First-principles data

| Compound | Symmetry | Case | Theory | Remark | Result | lab value |
|---|---|---|---|---|---|---|
| B2 AlRu | Pm-3m | Nb substituting for Al, 12.5% Nb | r2SCAN meta-GGA | doubtful | N(E) within ~0.4 eV of E_F 0.578 states/eV per atom | - |
| cobalt nickel silicide (CoNiSi₄) | R3̄m | - | GFN1-xTB (tight binding) | - | volume 14 Å³/atom | - |
| yttrium scandium indium nitride (YSc₃In₃N₇) | R3m | - | DFT (PBEsol) | - | heat of formation -1.1 eV atom⁻¹ | - |
| K2PtH4 | I4/mmm | (100) surface, 11.4 Å film | DFT (PBEsol) | - | E_vac − E_VBM 4.9 eV | - |
| cadmium indium aluminum oxide (CdInAlO₄) | R3m | - | SevenNet-l3i5+D3(BJ) (machine-learned potential) | - | single-crystal elastic constant C44 18.96 GPa; ν (Hill average) 0.398; aggregate compressional wave velocity V_P 5.798 km s⁻¹; transverse sound velocity v_t of the polycrystalline aggregate 2.390 km s⁻¹; elastic Debye temperature θ_D 347.2 K | - |
| W₃MoSe₃S₃Te₂ | Pm | - | r2SCAN+D3(BJ) | - | average bond length from S to its 3 closest atoms 2.419 Å; average bond length from Se to its 3 closest atoms 2.531 Å | - |
| zinc selenide (ZnSe) | - | (110) slab, 6.0 Å slab | HSE06@PBE | - | computed direct band gap 2.946 eV | bulk ZnSe (cubic, F-43m): band gap = 2.8 eV |
| C40 NbSi₂(0001) surface | P6₂22 | 10.9 Å slab | DFT (PBEsol) | - | average nearest-neighbour interatomic distance 2.573 Å; height difference between the highest and lowest nuclei in the film 8.834 Å; minimum nearest-neighbour distance 2.543 Å | - |